Relaxed structures from a DFT study of the reaction Ga(CH3)3(g) → Ga(CH3)2* + CH3* (dissociative adsorption; Ga(CH3)2 goes to the Sb atom and CH3 to the Al atom) at two bonded surface atoms (bare Al and bare Sb) on clean AlSb(110)

They can include metastable forms and reference structures, such as a clean host or a free molecule. Learned potentials proposed many of the starting structures, and made any amorphous part.

A slab (Al30C3GaH21Sb30), relaxed in r2SCAN+rVV10 with the first 24 atoms held:
85
Lattice="13.0637 0 0 0 12.3166 0 0 0 27.5" pbc="T T F"
H 2.177 3.626 6
H 6.532 3.626 6
H 10.886 3.626 6
H 2.177 9.784 6
H 6.532 9.784 6
H 10.886 9.784 6
H 0 0.912 6.114
H 4.355 0.912 6.114
H 8.709 0.912 6.114
H 0 7.071 6.114
H 4.355 7.071 6.114
H 8.709 7.071 6.114
Al 0 0 7.404
Al 4.355 0 7.404
Al 8.709 0 7.404
Sb 2.177 4.619 7.404
Sb 6.532 4.619 7.404
Sb 10.886 4.619 7.404
Al 0 6.158 7.404
Al 4.355 6.158 7.404
Al 8.709 6.158 7.404
Sb 2.177 10.777 7.404
Sb 6.532 10.777 7.404
Sb 10.886 10.777 7.404
Al 2.175 2.999 9.548
Al 6.536 2.993 9.537
Al 10.882 2.998 9.545
Al 6.529 9.163 9.55
Sb -0.001 1.466 9.607
Sb 4.353 1.462 9.614
Sb 8.71 1.456 9.607
Sb 0.003 7.619 9.608
Sb 4.351 7.625 9.601
Sb 8.711 7.63 9.6
Al 2.174 9.166 9.552
Al 10.894 9.165 9.555
Sb 6.533 4.531 11.734
Al 4.339 6.057 11.735
Al 8.721 6.074 11.742
Sb 2.166 4.509 11.768
Sb 10.888 4.515 11.758
Al 13.057 6.075 11.762
Sb 2.172 10.689 11.759
Sb 6.534 10.676 11.756
Sb 10.899 10.687 11.759
Al 0 12.248 11.768
Al 4.358 12.227 11.766
Al 8.716 12.222 11.754
Sb 8.729 1.386 13.94
Al 6.577 2.933 13.888
Sb 4.346 7.665 13.869
Sb 8.728 7.704 13.871
Sb 13.04 7.667 13.916
Sb 4.356 1.45 13.965
Sb 13.053 1.48 13.959
Al 2.182 3.011 14.014
Al 10.845 3.005 13.991
Al 2.161 9.209 14.012
Al 6.524 9.223 14.028
Al 10.89 9.28 14.061
Al 0.013 5.64 15.58
Al 4.223 5.689 15.566
Al 8.872 5.727 15.559
Al 4.378 11.693 15.629
Al 13.021 11.745 15.637
Sb 6.562 4.535 16.091
Al 8.664 12.099 16.106
Sb 2.156 4.317 16.388
Sb 10.923 4.326 16.363
Sb 6.547 10.438 16.361
Sb 2.157 10.475 16.366
Sb 10.84 10.526 16.411
H 7.353 1.517 17.008
C 8.272 1.17 17.514
H 4.58 1.711 17.511
H 9.027 1.955 17.56
Ga 6.636 3.004 18.312
H 8.058 0.741 18.494
C 5.001 1.942 18.492
H 5.203 1.011 19.025
H 4.25 2.507 19.048
H 8.756 4.089 19.225
C 7.808 3.778 19.664
H 7.327 4.653 20.106
H 8.004 3.052 20.454
